First-principles data

r2SCAN+U+rVV10 gives thallium vanadium chloride (Tl4VCl7) (C2/m, No. 12) an average net Bader charge per Tl atom of 0.74 e, an average net Bader charge per V atom of 1.78 e and an average net Bader charge per Cl atom of -0.68 e.
r²SCAN predicts that Sm2SiO4Te (P21/c, No. 14) has an average net Bader charge per Sm atom of 2.14 e, an average net Bader charge per Si atom of 3.30 e, an average net Bader charge per O atom of -1.59 e and an average net Bader charge per Te atom of -1.22 e.
r²SCAN gives manganese nickel germanide (MnNiGe) (P-62m, No. 189) an average net Bader charge per Mn atom of 0.78 e, an average net Bader charge per Ni atom of -0.30 e and an average net Bader charge per Ge atom of -0.48 e.
r²SCAN gives intermetallic Cu2AuAl (I4/mmm, No. 139) an average net Bader charge per Cu atom of -0.11 e, an average net Bader charge per Au atom of -1.54 e and an average net Bader charge per Al atom of 1.76 e.
r²SCAN gives intermetallic ScTi4Pt5 (P4/mmm, No. 123) an average net Bader charge per Sc atom of 1.53 e, an average net Bader charge per Ti atom of 1.43 e and an average net Bader charge per Pt atom of -1.45 e.
r²SCAN gives lanthanum platinum oxide (La3PtO7) (Cmcm, No. 63) an average net Bader charge per La atom of 2.15 e, an average net Bader charge per Pt atom of 1.75 e and an average net Bader charge per O atom of -1.17 e.
r²SCAN gives barium gold fluoride (Ba2AuF6) (Cmce, No. 64) an average net Bader charge per Ba atom of 1.73 e, an average net Bader charge per Au atom of 1.10 e and an average net Bader charge per F atom of -0.76 e.
r²SCAN gives silver magnesium selenide (AgMgSe2) (P4/mmm, No. 123) an average net Bader charge per Ag atom of 0.43 e, an average net Bader charge per Mg atom of 1.68 e and an average net Bader charge per Se atom of -1.06 e.
r2SCAN+U+rVV10 gives V3OF11 (P-1, No. 2) an average net Bader charge per V atom of 2.46 e, an average net Bader charge per O atom of -0.78 e and an average net Bader charge per F atom of -0.60 e.
r²SCAN gives Pt3In2As (Cmcm) an average net Bader charge per Pt atom of -0.68 e, an average net Bader charge per In atom of 0.88 e and an average net Bader charge per As atom of 0.26 e.
r²SCAN gives cesium tin fluoride (Cs3SnF7) (P4/mbm, No. 127) an average net Bader charge per Cs atom of 0.93 e, an average net Bader charge per Sn atom of 2.81 e and an average net Bader charge per F atom of -0.80 e.
r²SCAN gives intermetallic LaAgGa (Pmma, No. 51) an average net Bader charge per La atom of 1.49 e, an average net Bader charge per Ag atom of -0.72 e and an average net Bader charge per Ga atom of -0.76 e.
r²SCAN gives intermetallic Zr3Ni2PtAl3 (P-62m, No. 189) an average net Bader charge per Zr atom of 1.52 e, an average net Bader charge per Ni atom of -2.38 e, an average net Bader charge per Pt atom of -3.79 e and an average net Bader charge per Al atom of 1.33 e.
r²SCAN gives RaAg2GeS4 (I-42m, No. 121) an average net Bader charge per Ag atom of 0.40 e, an average net Bader charge per Ra atom of 1.56 e, an average net Bader charge per Ge atom of 1.44 e and an average net Bader charge per S atom of -0.95 e.
r2SCAN+rVV10 gives RbGaGeS4 (P21, No. 4) an average net Bader charge per Rb atom of 0.85 e, an average net Bader charge per Ga atom of 1.31 e, an average net Bader charge per Ge atom of 1.44 e and an average net Bader charge per S atom of -0.90 e.
r²SCAN predicts that hexagonal Li3P (P63/mmc) has an average net Bader charge per Li atom of 0.86 e and an average net Bader charge per P atom of -2.57 e.